Formula, Symmetry, Case, Functional, Remark, Result
Mo₂Si₃C₅, Cm, -, r2SCAN+SOC, -, density of states within about 0.4 eV of the Fermi level 0.301 states/eV per atom
Ni₂Co, Immm, "(001) surface plane, 7.3-Å-thick slab", HISS, doubtful: it includes the strain energy of another functional's geometry, surface energy 1.52 J/m²
Cu₂SrB₂O₆, I4/mcm, "neutral fluorine at an interstitial site (Fᵢ), 44-atom supercell", r2SCAN+D3(BJ)-ATM, "not the ground state; doubtful: the moment doesn't fit the electron count, so bands are partly filled on this k-mesh", calculated widest gap near the Fermi level 0.724 eV; calculated gap between filled and empty levels 0.000 eV
ScRh2PtB, P2/m, "Ag substituting for Pt, 1 in 6", DFT-PBEsol, -, substitution energy 1.96 eV